Simulation summary

| Compound | System | Functional | Remark | Result |
|---|---|---|---|---|
| a-HfO2 slab with 6.7 surface OH per nm² | reaction O-H* + SiCl4 → O-SiCl3* + HCl, simulation cell cross-section 1.19 nm² | r²SCAN+rVV10 | this method missed its lab check on barriers; a lower path may exist; an adduct forms first, over the path's highest saddle; one patch of a glass that a learned potential made; the saddle may be that of another motion | activation barrier (from the adsorbed state) 0.79 eV; transition-state energy (relative to the separated reactants, after an earlier step) -0.69 eV; transition-state energy of an earlier step on adsorption (relative to the separated reactants) -0.13 eV |
| bare TiN(100) | reaction Ru(EtCp)2 → C14H17Ru* + H* (by C-H scission, on the surface's metal atoms; Ru(EtCp)2 = bis(ethylcyclopentadienyl)ruthenium) at a full inhibitor layer of 1-octanethiol (bound by OctSH → C8H17S* + ½ H2; 5.6 per nm²), 1.78 nm² cell | r²SCAN+rVV10 | not checked against measurements; from a constrained structure, not a true saddle; its electronic state is in doubt | activation barrier (from the adsorbed state) 7.07 eV |